Vacancy-mediated migration of Cu in AlMo3 (#223) (at a Mo lattice site with a paired Mo vacancy, rich limits bounded by the pure elements or by spontaneously forming vacancies, no competing compounds included) was studied in PBEsol on r2SCAN geometries (remark: the same calculation in r2SCAN missed its lab check; an upper bound; diffusion in real samples may be far faster), where its activation energy of diffusion with equilibrium vacancies (Mo-rich) equals 5.76 eV and its activation energy of diffusion with equilibrium vacancies (Al-rich) equals 5.44 eV.